Simulation summary

TiTaMo3 (space group Fmm2), (010) surface, 4.5 Å film by DFT (r2SCAN) -> average nearest-neighbour interatomic distance 2.509 Å, film thickness t from the outermost nuclear positions 2.306 Å, minimum interatomic distance 2.407 Å
MgCd2Cl6 (space group #12), two-dimensional crystal, 3 monolayers by HSE06+D3 -> average nearest-neighbour interatomic distance 2.567 Å, vertical height h between the lowest and highest atoms 14.75 Å, average layer spacing d_avg 5.920 Å